Ra2Be4As3P in Amm2 / HSE06 hybrid DFT / volume: 20.0 Å³ per atom
Sr2AuCu in Fm-3m / vdW-DF-cx / formation energy: -0.33 eV per atom